Calculated properties

## Zr₄S₇Se (Cm), 2D sheet, 2 layers
DFT-LDA results
cleavage energy E_cl: 0.32 J/m2

## PtSn₃S₈ (P2/m), 2D sheet, 2 layers
HSE06+D3 results
cleavage energy E_cl: 0.25 J/m2

## PtSn₂S₆ (C2/m), 2D sheet, 1 layer
rev-vdW-DF2 results
cleavage energy E_cl: 0.30 J/m2

## Ni₂TaTe₃ (P2₁/m), 2D sheet, 1 layer
r2SCAN+D3(BJ) results
cleavage energy E_cl: 0.46 J/m2